DFT-PBEsol run on orthorhombic HfNb2Si6 in C222, orthorhombic finished: incompressibility = 174 GPa
WC run on trigonal GaB2P3 in P3m1, trigonal finished: incompressibility = 122 GPa
DFT-PBEsol run on tetragonal Zr2FeRh in P4/mmm, tetragonal finished: longitudinal sound velocity vl (polycrystalline) = 5.193 km s⁻¹, vt (polycrystal) = 2.349 km s⁻¹, ΘD (elastic) = 310.7 K
hybrid DFT (HSE06) run on Nb5Ru in P4/mmm (remark: doubtful: it includes the strain energy of another functional's geometry) finished: ΔHf = -0.19 eV/atom
DFT (r2SCAN) run on HfTaV4 in F-43m finished: density of states within about 0.2 eV of the Fermi energy = 1.941 states/eV per atom
PET-OMat-S (machine-learned potential) run on LaY2AlC in P4/mmm finished: V/N = 24.9 Å3/atom
DFT-PBEsol run on rhombohedral BaIr2Co in R3m, rhombohedral finished: lowest zone-centre optic mode frequency (negative when imaginary) = 49.06 cm^-1
DFT-PBEsol run on Hg8S6SeTe in R3m finished: ΔHf = -0.18 eV/atom